DFT results

LiRhF6 [R-3], (10-14) surface plane, top layer F, then F, from the bulk band edges by HSE06 hybrid DFT -> electron affinity χ 8.7 eV
Sm(NH2SO3)3·H2O [P-1], (001) surface, ending in O (out of SO) over half a plane of O, H, S (out of SO) and N2HO, from the bulk band edges by r2SCAN+rVV10 (remark: 4f levels left out) -> electron affinity χ 2.8 eV
zinc-blende cadmium selenide [F-43m], (100) surface plane, top layer half a plane of Cd, then Se, from the bulk band edges by r2SCAN+rVV10 -> electron affinity χ 4.7 eV; vs experiment: CdSe (wurtzite, P63mc): electron affinity = 4.95 eV (300 K)
Bi6WO12 [R-3], (10-10) surface plane, top layer Bi, then BiO (out of BiO2), half a plane of O, O (out of BiO2) and BiO2, from the bulk band edges by HSE06 hybrid DFT -> electron affinity χ 1.8 eV
Ga3AlN4 [Pm], (001) surface plane, top layer GaN, then GaN and AlN, from the bulk band edges by HSE06 hybrid DFT -> electron affinity χ 2.9 eV
Ba3WO6 [R-3], (01-12) surface, ending in Ba over BaO2, from the bulk band edges by HSE06 hybrid DFT -> electron affinity χ 0.2 eV
BaSrMgAsP [Cmc21], (010) surface plane, top layer Ba, then As, from the bulk band edges by HSE06 hybrid DFT -> electron affinity χ 1.6 eV
SrP2 [P21/c], (001) surface, ending in half a plane of Sr over P, from the bulk band edges by r2SCAN meta-GGA -> electron affinity χ 2.7 eV
Cs2NaC6N9 [P63/m], (11-20) surface plane, top layer N, then half a plane of C4N4, half a plane of C4N4, N and N, from the bulk band edges by r2SCAN meta-GGA -> electron affinity χ 1.9 eV
AgCuHgSiSe4 [I-4], (103) surface plane, top layer Se, then Si, from the bulk band edges by r2SCAN meta-GGA -> electron affinity χ 5.2 eV
KNa2FeO3 [Pnma], (001) surface plane, top layer 2 Na, then O, from the bulk band edges by HSE06 hybrid DFT -> electron affinity χ -1.5 eV
AgGaGeO4 [I-4], (112) surface plane, top layer half a plane of O, then 2 O and AgGaGe, from the bulk band edges by r2SCAN meta-GGA -> electron affinity χ 5.7 eV
Gd3AlO6 [Cmc21], (110) surface, ending in O over Gd, O and Al, from the bulk band edges by HSE06 hybrid DFT -> electron affinity χ 0.2 eV
Ga4GeSb2Te [I-42m], (110) surface plane, top layer half a plane of Sb, then Ga, from the bulk band edges by r2SCAN+rVV10 -> electron affinity χ 4.5 eV
Bi4FeS7 [C2/m], (001) surface plane, top layer S, then Bi, from the bulk band edges by r2SCAN meta-GGA -> electron affinity χ 4.1 eV
MgZnZrO4 [Imma], (110) surface, ending in half a plane of Zn over MgZrO4, from the bulk band edges by HSE06 hybrid DFT -> electron affinity χ 1.8 eV
BaSnO2 [P21/c], (100) surface plane, top layer O, then Sn and O, from the bulk band edges by HSE06 hybrid DFT -> electron affinity χ 3.4 eV
BaSr2V2O8 [R-3m], (10-11) surface plane, top layer half a plane of Ba, then Sr, from the bulk band edges by r2SCAN meta-GGA -> electron affinity χ 0.8 eV
Ag2Sn3Se4 [C2/m], (001) surface, ending in Ag over Se, from the bulk band edges by HSE06 hybrid DFT -> electron affinity χ 4.6 eV
tellurite (tellurium dioxide), (021) surface plane, top layer O, then Te, from the bulk band edges by r2SCAN+rVV10 -> electron affinity χ 2.8 eV
SrAu2P4 [Fddd], (001) surface plane, top layer half a plane of Sr, then AuP2, from the bulk band edges by HSE06 hybrid DFT -> electron affinity χ 2.5 eV
TeSe2 [R-3m], (10-110) surface plane, top layer Se, then Te, from the bulk band edges by HSE06 hybrid DFT -> electron affinity χ 5.0 eV
C6H16Ag2Cl4N2 [P21/c], (001) surface, ending in Cl over H, from the bulk band edges by r2SCAN+rVV10 -> electron affinity χ 3.1 eV
Fe2Se3S [Pm], (100) surface plane, top layer S, then Fe, from the bulk band edges by r2SCAN meta-GGA -> electron affinity χ 4.7 eV